Computed values

Calculations on Ca4Mg4SnGe3 [I4mm] with SCAN+rVV10 (remark: doubtful: the gap is so narrow that the bands may be inverted) yield an electron effective mass of 0.44 m_e.
Calculations on BaInBO3F2 [P6_3/m, hexagonal] with DFT (PBEsol) yield an electron effective mass of 0.49 m_e.
Calculations on In3GaAlP5 [Cm] with rev-vdW-DF2 yield an electron effective mass of 0.08 m_e.
With DFT (PBEsol), we obtain for Na2ZnSiS2Se2 [Fmm2, orthorhombic] an electron effective mass of 0.22 m_e.